{"compound": "Zr12IrIn3", "space_group": "P4/mmm", "method": "r²SCAN", "states at the Fermi level [per eV per atom]": 0.96}
{"compound": "BaGd2Se4", "space_group": "Pnma", "method": "HSE", "theoretical least direct gap [eV]": 2.08}